First-principles data

crystal  space group  theory  result
Ca3CrN3  Cmcm  r2SCAN shifted to the HSE06 gap  computed energy difference ΔE (absorption onset minus band gap) 0.07 eV; direct-transition absorption onset at α = 10 × 10⁴ cm⁻¹ 2.08 eV; α at 589 nm (direct transitions only) 11 per μm; ideal PCE at 0.5 μm absorber thickness (direct transitions only) 27.1 %
WTlNaCl6  P-31c, trigonal  HSE06 hybrid DFT  computed smallest valence-to-conduction band separation at the same k-point 1.50 eV